Task: estimate the r²SCAN result for InLa2Ge2(201) surface (P4/mbm).
Answer: electron work function 3.35 eV

Task: estimate the r²SCAN result for Zr2Ge(103) surface (I4/mcm).
Answer: electron work function 3.59 eV

Task: estimate the GGA-PBEsol result for the (0001) surface of Ta3AuC2 (P-3m1).
Answer: electron work function 5.12 eV

Q: What does GGA-PBEsol give for PdLaSe(10-12) surface (P63/mmc)?
A: The electron work function is 3.09 eV.

Q: What does r²SCAN give for NbRaO3(211) surface (Pm-3m)?
A: The electron work function is 2.30 eV.

Task: estimate the r²SCAN result for BeTiP(11-20) surface (P63/mmc).
Answer: electron work function 4.50 eV

Task: estimate the r²SCAN result for InZr2(11-20) surface (P63/mmc).
Answer: electron work function 4.17 eV

Q: What does r²SCAN give for Mg3Si2(211) surface (P4/mbm)?
A: The electron work function is 3.84 eV.

Task: estimate the r²SCAN result for Al2ZrMg(212) surface (P4/mmm).
Answer: electron work function 3.93 eV

Task: estimate the r²SCAN result for the (02-21) surface of Sc2Co3Ga (R-3m).
Answer: electron work function 3.83 eV

Q: What does r²SCAN give for Zr2Se(010) surface (Pnnm)?
A: The electron work function is 3.55 eV.

Task: estimate the r²SCAN result for IrTaGe(101) surface (Pnma).
Answer: electron work function 4.34 eV